Calculated properties

compound, symmetry, theory, remark, mixing energy relative to In2PAs and Ga2PAs in the Cm structure [meV atom⁻¹]
InGa5P3As3, "Cm, no. 8", SCAN, -, 15.12
In5GaP3As3, "Cm, no. 8", revPBE, doubtful: it includes the strain energy of another functional's geometry, 7.880